AgGaGeSe4 in I-4; r²SCAN+rVV10; ⟨q_Bader⟩(Ag) 0.32 e; ⟨q_Bader⟩(Ga) 1.06 e; ⟨q_Bader⟩(Ge) 1.02 e; ⟨q_Bader⟩(Se) -0.60 e
Cs2PtI2Br4 in I4/mmm, tetragonal; r²SCAN+rVV10; ⟨q_Bader⟩(Cs) 0.84 e; ⟨q_Bader⟩(Pt) 0.50 e; ⟨q_Bader⟩(I) -0.25 e; ⟨q_Bader⟩(Br) -0.42 e
Ta6MnIn in Pm-3, cubic; r²SCAN; ⟨q_Bader⟩(Ta) 0.20 e; ⟨q_Bader⟩(Mn) -0.36 e; ⟨q_Bader⟩(In) -0.82 e
(C4H8O2S2)(C4H6O4) in P-1, triclinic; r²SCAN+rVV10; ⟨q_Bader⟩(C) 0.34 e; ⟨q_Bader⟩(H) 0.17 e; ⟨q_Bader⟩(O) -1.27 e; ⟨q_Bader⟩(S) 1.25 e